Calculated properties

* Ge₂Te₃ (R3̄m, no. 166), spin-orbit: if heavy: Eliashberg theory (on r²SCAN's linear response, with PBEsol's spin-orbit correction) isotropic Eliashberg Tc (r2SCAN, SOC-corrected where applicable) 5.2 K, r2SCAN superconducting critical temperature from the anisotropic Eliashberg equations with any spin–orbit coupling (SOC) correction applied 5.4 K, electron-phonon coupling strength 1.04, logarithmically averaged phonon energy ħω_log 7.2 meV, Sommerfeld constant from r2SCAN with any spin-orbit coupling correction included 14.64 mJ/(mol K²), clean-limit London penetration depth (r2SCAN, with any spin-orbit correction) 72 nm
* tin monophosphide (R3̄m, no. 166): r2SCAN ΔEf 0.02 eV atom⁻¹